Computed values

| Crystal | Space group | System | Theory | Remark | Result |
|---|---|---|---|---|---|
| RuPtAl2 | P4/mmm | - | PBEsol | - | c13 152.7 GPa; c33 336.0 GPa; c44 124.6 GPa; Hill-averaged Poisson ratio 0.267; longitudinal sound speed in the polycrystalline material 5.955 km/s; polycrystalline shear wave velocity 3.357 km/s |
| Co2Fe2PtNi3 | I4mm | - | PBEsol | - | c13 176.1 GPa; c33 342.9 GPa; c44 147.0 GPa; maximum local spin moment 2.690 Bohr magnetons; Hill-averaged Poisson ratio 0.292; longitudinal sound speed in the polycrystalline material 5.848 km/s |
| ZrPt2Ni | I4/mmm | - | HISS | - | c13 184.4 GPa; c33 343.1 GPa; c44 117.5 GPa; Hill-averaged Poisson ratio 0.311; longitudinal sound speed in the polycrystalline material 4.954 km/s; polycrystalline shear wave velocity 2.594 km/s |
| Sr2SbI | R-3m | - | PBEsol | - | c13 15.91 GPa; c33 32.19 GPa; c44 15.52 GPa; Hill-averaged Poisson ratio 0.253; longitudinal sound speed in the polycrystalline material 3.083 km/s; polycrystalline shear wave velocity 1.772 km/s |
| strontium lanthanum hafnium oxide SrLa2HfO6 | R-3 | - | PBEsol | - | c13 39.97 GPa; c33 143.2 GPa; c44 43.59 GPa; Hill-averaged Poisson ratio 0.275; longitudinal sound speed in the polycrystalline material 4.988 km/s; polycrystalline shear wave velocity 2.779 km/s |
| KHBr2 | R-3m | - | AM05 | - | c13 7.00 GPa; c33 17.54 GPa; c44 1.05 GPa; Hill-averaged Poisson ratio 0.407; longitudinal sound speed in the polycrystalline material 2.177 km/s; polycrystalline shear wave velocity 0.863 km/s |
| InAl4PSb4 | I-4 | external pressure of 1 GPa | r2SCAN | - | c13 47.69 GPa; c33 94.41 GPa; c44 43.00 GPa; Hill-averaged Poisson ratio 0.274; longitudinal sound speed in the polycrystalline material 4.944 km/s; polycrystalline shear wave velocity 2.757 km/s |
| Li2CdSiSe4 | I-42m | - | PBEsol | - | c13 28.88 GPa; c33 44.24 GPa; c44 15.27 GPa; Hill-averaged Poisson ratio 0.330; longitudinal sound speed in the polycrystalline material 3.714 km/s; polycrystalline shear wave velocity 1.872 km/s |
| intermetallic ZrIr2Au | P4/mmm | - | PBEsol | - | c13 199.7 GPa; c33 379.1 GPa; c44 150.6 GPa; Hill-averaged Poisson ratio 0.292; longitudinal sound speed in the polycrystalline material 4.893 km/s; polycrystalline shear wave velocity 2.653 km/s |
| silver lithium iridium hydride AgLi2IrH6 | P-3m1 | - | PBEsol | - | c13 2.54 GPa; c33 197.8 GPa; c44 0.95 GPa; Hill-averaged Poisson ratio 0.331 |
| manganese vanadium gallium sulfide Mn2V3GaS8 | R-3m | - | PBEsol | not the ground state | c13 64.01 GPa; c33 145.7 GPa; c44 23.15 GPa; maximum local spin moment 3.879 Bohr magnetons; Hill-averaged Poisson ratio 0.432; longitudinal sound speed in the polycrystalline material 4.614 km/s |
| intermetallic TaAu2 | P6/mmm | - | PBEsol | - | c13 110.6 GPa; c33 424.6 GPa; c44 38.55 GPa; Hill-averaged Poisson ratio 0.356; longitudinal sound speed in the polycrystalline material 4.057 km/s; polycrystalline shear wave velocity 1.920 km/s |